First-principles data

* NiTiTe2 (space group P3m1): r²SCAN volume 24.7 Å3/atom
* tetragonal SnPb$_{19}$O$_{20}$ (space group P4): r²SCAN volume 21.2 Å3/atom
* Mg63Zn8SiN48 (space group P3): r²SCAN volume 12.4 Å3/atom
* cubic Ga$_{2}$Os$_{3}$Sb$_{5}$ (space group I-43m): r2SCAN+rVV10 volume 19.5 Å3/atom